Crystal & Symmetry & Case & Functional & Remark & Result \\
\hline
O-deficient site (V_O) with added N close to the a-Al₂O₃/a-InGaZnO₄ interface & - & 0.2 Å deep in a-InGaZnO₄, measured from interface 1 & HISS & one site in one model; a metastable level in HSE06; includes a wider rearrangement of the stack; the same calculation in HSE06 missed its lab check & Fermi level above the amorphous InGaZnO₄ VBM at which charge states +4 and +3 have equal formation energy 2.51 eV; Fermi level above the amorphous InGaZnO₄ VBM at which charge states +3 and +2 have equal formation energy 1.92 eV \\
TiN (100), bare & - & reaction SiMe3Cl → SiC3H9* + Cl* (SiMe3Cl = chlorotrimethylsilane), 1.16 nm² periodic slab, gas held at 10 Pa & transition-state theory on rev-vdW-DF2//r²SCAN+rVV10 & this method missed its lab check on sticking probabilities; its electronic state is in doubt; with estimated vibrations & log10 of the net rate per site in s⁻¹ at 150 °C, for this reaction in the absence of competing ones -6.5; log10 of the net rate per site in s⁻¹ at 250 °C, for this reaction in the absence of competing ones -5.3; log10 of the net rate per site in s⁻¹ at 350 °C, for this reaction in the absence of competing ones -4.6; log10 of the net rate per site in s⁻¹ at 450 °C, for this reaction in the absence of competing ones -4.8 \\
[Al(C₄H₅NO₄)(H₂O)₃]⁺(aq) & - & octahedral, singlet, ligand bound by 1 amine N and 2 carboxyl O; ligand, in any protonation state: L-aspartate & ωB97M-V/SMD//B3LYP-D4 with no outer waters & - & HOMO energy -10.375 eV; LUMO energy level (E_LUMO, potentially a diffuse state) 0.441 eV; implicit solvation energy -507.1 kJ/mol; total dipole moment (COM origin) 24.54 D \\
N on O's site in amorphous Ga2O3 & - & at an O site originally bonded to Ga at 1.84 Å, Ga at 1.84 Å, Ga at 1.91 Å & HISS & a learned potential made the glass; not checked against measurements, and a related check on crystals missed; one site in one model; may include the glass's own relaxation & Ec − ε(1+/1-) 2.52 eV; ε(1+/1-) − Ev 2.16 eV \\
ferroelectric orthorhombic HfO₂ & - & F substituting for O (FO), charge 0, spin 1/2, on the O site with 3 Hf at a mean 2.10 Å, about C1 symmetry, nucleus: Hf with 7 O at 2.06 to 2.22 Å, 3.38 Å from the atom with the most spin & HSE & hardly checked against measurements for such a metal; this charge is never the stable one; the electron may be partly the host's own; the orbital term is left out, and may be large; the isotropic part lacks core polarization & A_iso(¹⁷⁷Hf) 30.7 MHz; ¹⁷⁷Hf anisotropic hyperfine parameter b (A∥ = a + 2b) -0.96 MHz \\
the reactant complex of the gas-phase protolysis GaF3 + N2H4 → Ga(NH2NH)F2 + HF & - & singlet & PBE0-D3(BJ)//ωB97X-D3(BJ) & not checked against measurements & relative enthalpy at 298 K (vs. separated reactants) -161.0 kJ/mol \\
amorphous In-Zn-O with In:Zn = 1:3 & - & In atom (bonded to 6 O at 2.11 to 2.38 Å), pristine, quenched model 2 & r²SCAN & such values missed their lab check, which had only other elements; a learned potential made the glass & ¹¹⁵In quadrupole coupling C_Q (eQV_zz/h) 229 MHz; asymmetry parameter of the nuclear quadrupole interaction 0.61 \\
amorphous SiO₂ with 4.1×10¹⁴ OH/cm² & - & reaction O-H* + Si2H6 → O-SiH2(SiH3)* + H2, 1.45 nm² periodic slab, gas held at 10 Pa & transition-state theory on optB88-vdW//r²SCAN+rVV10 & r2SCAN+rVV10 missed its lab check on sticking probabilities; one patch of a glass that a learned potential made; the slab has a lower form & log10 of the net rate per site in s⁻¹ at 150 °C, for this reaction in the absence of competing ones -10.1; log10 of the net rate per site in s⁻¹ at 250 °C, for this reaction in the absence of competing ones -8.3; log10 of the net rate per site in s⁻¹ at 350 °C, for this reaction in the absence of competing ones -7.0; log10 of the net rate per site in s⁻¹ at 450 °C, for this reaction in the absence of competing ones -6.1 \\
H-precovered Si(001)-(2×1), reaction site excepted, with one As atom as the nearest non-bonded top-layer neighbour of like type & - & reaction SiHCl3(g) → SiHCl2* + Cl* (dissociative adsorption) at the two atoms of one dimer (bare Si and bare Si), bare As (no H), cell area 2.36 nm² & HSE06-D3(BJ)//r²SCAN+rVV10 & r2SCAN+rVV10 missed its lab check on barriers & energy barrier measured from the adsorbed state 0.14 eV; ETS relative to separated reactants -0.40 eV; ΔE‡_rev 2.26 eV; overall reaction barrier, maximum energy rise from any state to a subsequent state 0.14 eV \\
amorphous In2O3 & - & In atom (bonded to 6 O at 2.03 to 2.39 Å), defect-free, quenched sample 3 & LAK on r²SCAN geometries & such values missed their lab check, which had only other elements; a learned potential made the glass & ¹¹⁵In quadrupole coupling C_Q (eQV_zz/h) -310 MHz \\
gas-phase dissociative electron attachment e⁻ + Ru(EtCp)2 → Ru(EtCp)⁻ + EtCp & - & - & ωB97M-V//ωB97X-D3(BJ) & not checked against measurements; a ground state's spin is unsure & thermochemical reaction threshold ΔE(0 K) 5.53 eV \\
elementary step MoOCl₄* + * → MoOCl₃* + Cl* on tetragonal MoSi₂(112) with Si termination & - & - & optB88-vdW//rev-vdW-DF2 & this method puts whole depositions too far uphill; the surface itself rearranges & reaction energy at infinite separation of the adsorbed species -1.27 eV \\
the gas-phase dissociative ionization e⁻ + YI2(OH) → YI(OH) + I⁺ + 2 e⁻ & - & - & PBE0-D3(BJ)//ωB97X-D3(BJ) & not checked against measurements; includes a large, rough spin-orbit shift & thermochemical reaction threshold ΔE(0 K) 14.24 eV \\
amorphous Ta₂O₅ with 4.7×10¹⁴ OH/cm² & - & reaction O-H* + HfCp2Cl2 → O-Hf(C5H5)2Cl* + HCl (HfCp2Cl2 = dichlorobis(cyclopentadienyl)hafnium), in-plane cell area 1.27 nm² & rev-vdW-DF2//r²SCAN+rVV10 & r2SCAN+rVV10 missed its lab check on barriers; one patch of a glass that a learned potential made; the slab has a lower form & reaction barrier from the adsorbed state 0.64 eV; ETS relative to the separated reactants -0.63 eV \\
Ge(100)-(2×1), with one H on each dimer atom & - & reaction SiH3Me → SiH2Me* + H* (SiH3Me = methylsilane), 1.28 nm² cell & r²SCAN+rVV10 & - & bond distance of the new Si-Ge bond in the final state 2.39 Å; bond distance of the new H-Ge bond in the final state 1.53 Å \\
monoclinic (P21/c) Hf0.5Zr0.5O2 with C on 12.5% of the cation sites & - & stress-free, one quasi-random Hf14Zr14C4O64 cell & HSE06 on r²SCAN+rVV10 geometries & not checked against measurements & total energy relative to the ferroelectric orthorhombic phase (Pca21) -61.3 meV per formula unit \\
free-standing (100) slab of polar orthorhombic (Pca21) ZrO₂ with 2 cation layers & - & polarization along c, fluorine substituted for oxygen 2:1 on both surfaces, 2 O replaced per surface per 26 Å² cell & r²SCAN+rVV10 & not checked against measurements & d_1,2 (cation layers numbered from the surface, mean of both surfaces) 2.682 Å \\
CI on Ru(0001) & - & - & rev-vdW-DF2 & - & shortest C–Ru bond length between adsorbate and surface 1.99 Å; intra-adsorbate C–I bond length 2.12 Å \\
gas-to-solid reaction forming one WSi₂(s) from WCl₆(g) and 7 SiHCl₃(g), with 5 SiCl₄(g) and 7 HCl(g) as by-products & - & - & rev-vdW-DF2 & this method missed its lab check, putting depositions too far uphill & ΔE_elec of reaction 1.07 eV; ΔG at 200 °C with each gas at 1 bar -1.16 eV; ΔG at 300 °C with each gas at 1 bar -1.59 eV; ΔG at 400 °C with each gas at 1 bar -2.03 eV \\
pair of neutral Re and Au atoms in vacuum & - & pair energy minus the sum of the isolated-atom energies, lowest state found & scalar-relativistic CCSD(T) & not checked against measurements; lacks spin-orbit coupling, which matters here & two-body interaction energy at 1.1 Å separation 199.8 eV; two-body interaction energy at 1.2 Å separation 125.9 eV; two-body interaction energy at 1.3 Å separation 80.17 eV; two-body interaction energy at 1.4 Å separation 51.31 eV; two-body interaction energy at 1.5 Å separation 33.13 eV; two-body interaction energy at 1.6 Å separation 21.64 eV \\
tetragonal (P42/nmc) Hf0.5Zr0.5O2 with Ce on 3.12% of the cation sites & - & stress-free, one quasi-random Zr16Hf15CeO64 cell & r²SCAN+rVV10 & - & ECN(O) 3.3; mean bond distance of O to its bonded neighbours 2.153 Å \\
N adsorbed on clean RuAl(110), coverage 4.0 nm⁻² & - & reaction NH3(g) → N(surface) + 3/2 H2(g), 1.00 nm² slab cell & r²SCAN+rVV10 & this method missed its lab check; r2SCAN+rVV10's magnetism here may be an artefact & mean energy of reaction for building up this coverage from zero 0.08 eV \\
reaction Ni(CO)₄(g) + 4 SiH₃Cl(g) → NiSi₂(s) + 2 SiCl₂(g) + 4 CO(g) + 6 H₂(g), per Ni(CO)₄ consumed & - & - & r²SCAN+rVV10//rev-vdW-DF2 & this method missed its lab check, putting depositions too far uphill & ΔE_elec of reaction 4.86 eV; ΔG at 200 °C with each gas at 1 bar 0.27 eV; ΔG at 300 °C with each gas at 1 bar -0.59 eV; ΔG at 400 °C with each gas at 1 bar -1.45 eV \\
free-standing (010) slab of monoclinic (P21/c) Hf₀.₅Zr₀.₅O₂ with 6 cation layers & - & ordered in alternate Hf and Zr planes, lattice relaxed in the film plane, areas from the initial cut, zero adsorbate coverage & one-shot HSE06 on r²SCAN+rVV10 orbitals and geometries & not checked against measurements & surface formation energy (mean of both faces) 1.3 J m-2; relative energy with the bulk monoclinic (P21/c) phase set to zero 360.7 meV per cation \\
interstitial O in amorphous In-Zn oxide (In:Zn = 1:1) & - & at a site where it rests at charge 0 as a peroxide ion, with O bonded to Zn at 1.98 Å, Zn at 2.10 Å, In at 2.62 Å, and O bonded to Zn at 2.03 Å, In at 2.11 Å & HISS & a learned potential made the glass; not checked against measurements, and a related check on crystals missed; a single hole may be bound too weakly; one site in one model & Ec − ε(0/1-) 0.12 eV; Ec − ε(1-/2-) 1.74 eV; ε(0/1-) − Ev 2.63 eV; ε(1-/2-) − Ev 1.01 eV \\
reaction Al(C2H5)2(Cp)* → Al(C2H5)(Cp)* + C2H5* on Al/Co-terminated CoAl(110) & - & - & optB88-vdW//rev-vdW-DF2 & the same calculation in rev-vdW-DF2 missed its lab check; the program warned about an electronic state; the top lies below the separated reactants or products & activation energy (Ea) relative to the adsorbed reactant state -0.01 eV; energy of the activated complex relative to the reactant in the gas phase -2.82 eV \\
[TiCl₄(H₂O)₂] + Cl⁻ = [TiCl₅(H₂O)]⁻ + H₂O in water & - & - & r²SCAN-D4/SMD//B3LYP-D4 with no outer waters & the same calculation in ωB97M-V/SMD missed its lab check; the method's mean absolute error on like measurements is 8.8 log units & log10 of the stability constant at 25 °C 6.1 \\
monoclinic Al₇InN₈ & Cm, #8 & Nb substituting for In (NbIn), ordered alloy, elemental reference states for all atomic chemical potentials & r²SCAN with HSE06 band edges & not checked against measurements & formation energy with the Fermi level at midgap -1.61 eV; preferred defect charge q with the electron chemical potential at mid-gap 2 e \\
gas-phase electron-impact dissociative ionization InH₂(NiPr₂) + e⁻ → NiPr₂⁺ (rearranged) + InH₂ + 2e⁻ & - & - & B2GP-PLYP-D3(BJ)//ωB97X-D3(BJ) & not checked against measurements & thermochemical reaction threshold ΔE(0 K) 7.83 eV \\
process e⁻ + SiCl₃(OCH₂CF₃) → SiCl₃⁻ + OCH₂CF₃ (DEA, gas phase) & - & - & B2GP-PLYP-D3(BJ)//ωB97X-D3(BJ) & not checked against measurements & thermochemical reaction threshold ΔE(0 K) 2.18 eV \\
alpha-GaN & - & interstitial H adjacent to As substituting for N (Hᵢ–As_N), μ_tot(q = 0) = 1 μB, μ_tot(q = -1) = 0 μB, q = 0 in a metastable atomic configuration & HISS & one charge is never the lowest (negative U); such values missed their lab check & PL band width W(0 K) for electron capture by the 0 state 0.58 eV; emission bandwidth at 0 K for hole capture by a center of charge -1 0.35 eV \\
gas-phase reaction BBr3 + H2O → BBr2(OH) + HBr & - & - & ωB97M-V//PBE0-D3(BJ) & - & ΔH_298K for the reaction -70.8 kJ/mol; Gibbs energy change on reaction at 298 K and 1 bar -72 kJ/mol; Gibbs energy change on reaction at 500 K and 1 bar -73 kJ/mol; Gibbs energy change on reaction at 700 K and 1 bar -75 kJ/mol \\